Simulation summary

- amorphous InGaZnO4, Zn atom (bonded to 5 O; 3.31 Å from the defect) at an O vacancy (charge +2; the missing O was bonded to 1 In, 1 Ga and 1 Zn; nearest metals Zn at 2.0 Å, Ga at 2.3 Å, In at 2.5 Å, Ga at 3.1 Å and Ga at 3.3 Å): HSE06 on r²SCAN geometries (remark: such values missed their lab check; a learned potential made the glass) electric quadrupole interaction constant C_Q(⁶⁷Zn) -22.2 MHz